First-principles data

r²SCAN+rVV10 gives a neutral missing Ga atom in tetragonal AgCd2GaTe4 (I-42m) (Ga-rich chemical potentials) a formation energy without structural relaxation of 3.55 eV.